When Ti₂BS [R-3m] is calculated with r2SCAN, the formation energy is -1.2 eV per atom. We ran r2SCAN on LiZrAs₂ [P4/nmm] and found that its formation energy is -0.9 eV per atom. We ran r2SCAN on TlSr2PoO6 [P-1] and found that its formation energy is -1.8 eV per atom. We ran r²SCAN+U on calcium ferrite-type LiFeTiO₄ and found that its formation energy is -2.5 eV per atom. When Cr5F11 [Amm2] is calculated with r²SCAN+U, the formation energy is -2.7 eV per atom. We ran r2SCAN on NaReO₄ [Cmcm] and found that its formation energy is -2.0 eV per atom. When NaReO4 (I41/a) is measured, the formation enthalpy is -1057.1 kJ/mol (298 K). We ran r2SCAN on ScMgPt₂ [Fm-3m] and found that its formation energy is -1.1 eV per atom. We ran r2SCAN on ScMn₂Al₃ [Pmmm] and found that its formation energy is -0.3 eV per atom. When MnReO4 [C2/m] is calculated with r²SCAN+U, the formation energy is -1.9 eV per atom. When TiGa4 [Im-3m] (no spin) is calculated with r2SCAN, the formation energy is 0.0 eV per atom. When CaNiN [P4₂/mmc] is calculated with PBE, the formation energy is -0.7 eV per atom. We ran r²SCAN+U+rVV10 on CoMoI₅ [C2/m] and found that its formation energy is -0.4 eV per atom.